Computed values

EuGe₆Pt₂Sr (No. 38)
functional: HSE
density of states within about 0.2 eV of the Fermi energy: 0.276 states/eV per atom
spin polarisation near the Fermi level: -1.13 %
max. atomic spin moment ms: 6.960 Bohr magnetons

Au₃InSc₄ (No. 166), biaxially strained by -2% in the (101̄0) plane
functional: r²SCAN
density of states within about 0.2 eV of the Fermi energy: 0.667 states/eV per atom
E(ε) − E(0): 8.058 meV/atom
mean in-plane stress σ∥ (positive = tensile): -3.151 GPa

MoP₂ (molybdenum diphosphide) (No. 36), biaxially strained by +1% in the (100) plane
functional: r2SCAN+rVV10
density of states within about 0.2 eV of the Fermi energy: 0.154 states/eV per atom
E(ε) − E(0): 3.668 meV/atom
mean in-plane stress σ∥ (positive = tensile): 4.016 GPa

ScHfCuZn (P4mm)
functional: LDA (VWN)
density of states within about 0.2 eV of the Fermi energy: 1.130 states/eV per atom

C₂RhY (No. 38)
functional: r2SCAN+D3(BJ)-ATM+SOC
density of states within about 0.2 eV of the Fermi energy: 0.180 states/eV per atom

Y3CoNi2 (P4/mmm)
functional: optB86b-vdW
density of states within about 0.2 eV of the Fermi energy: 0.640 states/eV per atom
spin polarisation near the Fermi level: 0.65 %
max. atomic spin moment ms: 0.741 Bohr magnetons

B₄ScTi (No. 191)
functional: rev-vdW-DF2
density of states within about 0.2 eV of the Fermi energy: 0.259 states/eV per atom

Al₂PtSrZn (No. 107)
functional: HSEsol
density of states within about 0.2 eV of the Fermi energy: 0.447 states/eV per atom
isotropic shear modulus μ (Hill approximation): 32.38 GPa
Hill-averaged Young's modulus: 84.76 GPa
elastic tensor component C11: 104.4 GPa
elastic tensor component C12: 46.12 GPa
elastic tensor component C13: 63.14 GPa